First-principles data

According to r²SCAN with spin-orbit coupling, self-consistent, OsFe₄ in Fmmm, orthorhombic has a magnetic anisotropy constant K (r²SCAN, self-consistent) of 3.45 MJ/m³ and a magnetocrystalline anisotropy energy (MAE) per magnetic atom from self-consistent r²SCAN calculations of 0.337 meV.
According to r²SCAN with spin-orbit coupling, self-consistent, HfFe in Cmcm has a magnetic anisotropy constant K (r²SCAN, self-consistent) of 1.44 MJ/m³ and a magnetocrystalline anisotropy energy (MAE) per magnetic atom from self-consistent r²SCAN calculations of 0.301 meV.